Simulation summary

Compound, Space group, Functional, Remark, Energy to give off solid Ni [eV per Ni atom]
Ni3Pd5, "P4/mmm, no. 123", r²SCAN, the crystal is unstable, -0.11